Simulation summary

At the r²SCAN ΔSCF on HSE06 geometries level, a Si atom (bonded to 1 F at 1.58 Å and 3 O at 1.60 to 1.62 Å; bonded to the added F; 3.2 Å into the amorphous SiO2 from the interface) at a Si dangling bond (backed by three O) with added F (charge 0; 2.9 Å into the amorphous SiO2 from the interface) in a stack of SiO2 film on the Si(001) substrate (remark: atoms' shifts narrowly missed their lab check; one small model of the interface; the frozen core made Si's shifts 12% too large in test molecules) shows a Si 2p CLS vs. the same atom with the defect absent of 1.04 eV. According to HSE06 ΔSCF, a Si atom (bonded to 3 C at 1.75 to 1.82 Å; 0.0 Å from the defect's centre; 1.1 Å into the 4H-SiC from the interface) at a Si dangling bond (backed by three C) (charge +1; 1.1 Å into the 4H-SiC from the interface) in a stack of SiO2 on (11-20) 4H-SiC (remark: atoms' shifts narrowly missed their lab check; one small model of the interface; the frozen core made Si's shifts 12% too large in test molecules) has a Si 2p CLS vs. the same atom with the defect absent of 1.56 eV.